Computed values

## low-density a-InGaZnO₄ (ρ = 4.75 g/cm³), O atom (bonded to 1 In and 2 Ga; 2.92 Å from the defect) at an O vacancy (charge 0; the missing O was bonded to 3 In; nearest metals In at 1.8 Å, In at 1.9 Å, In at 2.3 Å, Ga at 3.2 Å and Zn at 3.6 Å)
DFT (r2SCAN) results
remark: not checked against measurements; a learned potential made the glass; with the core hole its sign may differ
initial-state O 1s binding-energy shift (relative to its element's mean in the defect-free film): 0.60 eV
initial-state O 1s binding-energy shift (relative to the same atom without the defect): 0.14 eV